* α-cristobalite SiO2(101) with a surface OCH3 density of 4.9 nm⁻², Br atom (bonded to C of the surface; accepting an H bond from O) of reacted HBr (split into CH3Br (with CH3 from the slab, with no bond to the surface) and H (on O)), 0.61 nm⁻² coverage: r2SCAN+rVV10 (remark: other products may be lower) interatomic distance of the Br-C bond (adsorbate to substrate) 1.96 Å, d(H···A) of the H-bond accepted from O 2.40 Å, vertical distance above the highest heavy atom of the adsorbate-free surface 0.9 Å